amorphous SiO2 film surface with an areal OH density of 4.1/nm², reaction O-H* + Mo(cht)(CO)3 → O-Mo(CO)3(cht·H)* (Mo(cht)(CO)3 = tricarbonyl(cycloheptatriene)molybdenum) at a full inhibitor layer of (dimethylamino)trimethylsilane (bound by SiMe3(NMe2) + H* → SiC3H9* + C2H7N; 2.8 per nm²), 1.45 nm² periodic slab, gas held at 10 Pa; transition-state theory on r²SCAN+rVV10 (remark: not checked against measurements; an upper limit; from a constrained structure, not a true saddle; one patch of a glass that a learned potential made; the slab has a lower form; the true top may be higher; with estimated vibrations); Arrhenius activation energy of the surface reaction starting from the adsorbed state at 250 °C 2.28 eV; lg(A/s⁻¹) for the forward reaction of the adsorbed reactant, T = 250 °C 12.6; log10(k/s⁻¹) from the adsorbed state at 250 °C -9.4; log10 of the reactive uptake coefficient at 250 °C -22.5